Calculated properties

cubic Ni$_3$Si (trinickel silicide) (Pm$\bar{3}$m), Si-site Nb by r²SCAN (remark: not checked against measurements) => dissolution energy of Nb with elemental bulk Nb and Si as reference states 1.08 eV